Calculated properties

formula & space group & method & remark & net spin moment [μB per atom] \\
\hline
Ga1 Mn3 Ru1 Sb5 & P6$_3$mc & r2SCAN+rVV10 & - & 1.16 \\
Bi1 O2 Zr2 & I4/mmm & DFT (r2SCAN) & - & 0.00 \\
Ga4 O12 Ru3 & P2$_1$/c & DFT (r2SCAN) & - & 0.00 \\
In2 N5 Nb1 Zn2 & Cmc2$_1$ & DFT (r2SCAN) & the magnetic order is undecided & 0.03 \\
CaLuCo2C2 & P-4m2 & DFT (r2SCAN) & - & 0.00 \\
Mo1 Na1 O2 & I4$_1$/amd & r2SCAN+U & - & 0.00 \\
Co1 Fe3 Ge4 & R3 & DFT (r2SCAN) & - & 0.00 \\
IrSe2 & Pnnm & r2SCAN+rVV10 & - & 0.00 \\